Q: What does r2SCAN+rVV10 give for a Cl atom (bonded to Ge; Cl-Ge 2.23 Å) of intact adsorbed GeCl4 on amorphous Al2O3 surface with OH at an areal density of 7.2 nm⁻² (surface coverage 0.90 nm⁻²) (remark: one small patch, and a learned potential made the glass; the surface is metastable, as it has a lower form; a bond of the surface opens)?
A: The vertical distance above the highest heavy atom of the adsorbate-free surface is 0.7 Å.